At the r2SCAN meta-GGA level, BaNiGe [C2/m] shows a ⟨V_Bader⟩(Ba) of 28.9 Å^3, a ⟨V_Bader⟩(Ni) of 17.9 Å^3 and a ⟨V_Bader⟩(Ge) of 29.1 Å^3.

According to r2SCAN meta-GGA, Sr5Ca4 [I4/mmm] has a ⟨V_Bader⟩(Sr) of 40.7 Å^3 and a ⟨V_Bader⟩(Ca) of 61.7 Å^3.

According to r2SCAN meta-GGA, CuAuAl₄ [P4/mmm] has a ⟨V_Bader⟩(Cu) of 29.4 Å^3, a ⟨V_Bader⟩(Au) of 37.1 Å^3 and a ⟨V_Bader⟩(Al) of 8.7 Å^3.

At the r²SCAN+U level, NiCoV₄O₁₂ [P1] shows a ⟨V_Bader⟩(Ni) of 8.9 Å^3, a ⟨V_Bader⟩(Co) of 9.2 Å^3, a ⟨V_Bader⟩(V) of 7.4 Å^3 and a ⟨V_Bader⟩(O) of 15.6 Å^3.

According to r²SCAN+rVV10, CaLaAgSe₃ [Cmcm] has a ⟨V_Bader⟩(Ag) of 20.7 Å^3, a ⟨V_Bader⟩(Ca) of 15.0 Å^3, a ⟨V_Bader⟩(La) of 21.4 Å^3 and a ⟨V_Bader⟩(Se) of 33.1 Å^3.

According to r2SCAN meta-GGA, La₃RhAg [Cmcm] has a ⟨V_Bader⟩(La) of 27.2 Å^3, a ⟨V_Bader⟩(Rh) of 30.6 Å^3 and a ⟨V_Bader⟩(Ag) of 34.1 Å^3.

At the r2SCAN meta-GGA level, La₈RuAg₂ [C2/m] shows a ⟨V_Bader⟩(La) of 30.5 Å^3, a ⟨V_Bader⟩(Ru) of 31.9 Å^3 and a ⟨V_Bader⟩(Ag) of 35.5 Å^3.

According to r2SCAN meta-GGA, Mo₂Pt₉Zn [P4/mmm] has a ⟨V_Bader⟩(Mo) of 12.3 Å^3, a ⟨V_Bader⟩(Pt) of 16.3 Å^3 and a ⟨V_Bader⟩(Zn) of 10.2 Å^3.

At the r2SCAN meta-GGA level, Ti₃Pt₄Si₄ [Immm] shows a ⟨V_Bader⟩(Ti) of 10.8 Å^3, a ⟨V_Bader⟩(Pt) of 21.5 Å^3 and a ⟨V_Bader⟩(Si) of 12.2 Å^3.

According to r2SCAN meta-GGA, MnHf₄S₈ [R-3m] has a ⟨V_Bader⟩(Mn) of 11.5 Å^3, a ⟨V_Bader⟩(Hf) of 12.4 Å^3 and a ⟨V_Bader⟩(S) of 26.4 Å^3.

According to r2SCAN meta-GGA, Hf6RhIr5 [C2/m] has a ⟨V_Bader⟩(Hf) of 12.7 Å^3, a ⟨V_Bader⟩(Rh) of 19.7 Å^3 and a ⟨V_Bader⟩(Ir) of 23.6 Å^3.

According to r2SCAN meta-GGA, La₂CuIn₈ [P4/mmm] has a ⟨V_Bader⟩(La) of 23.5 Å^3, a ⟨V_Bader⟩(Cu) of 16.9 Å^3 and a ⟨V_Bader⟩(In) of 27.0 Å^3.